| formula | space group | method | result |
|---|---|---|---|
| Sc2Mg2Ti | I4/mmm | DFT-r2SCAN | net spin moment 0.00 μB per atom |
| GeSi29N40 | Pm | DFT-r2SCAN | heat of formation -1.24 eV atom⁻¹ |
| O6RhSc3 | Ia-3 | DFT-r2SCAN | theoretical density 4.77 g/cc; decomposition energy (negative if stable) 24 meV atom⁻¹; atomisation energy per atom 6.55 eV atom⁻¹ |
| Bi2GeSe4 (0001) surface | R-3m | r2SCAN+rVV10 | valence band maximum below the vacuum level 5.88 eV |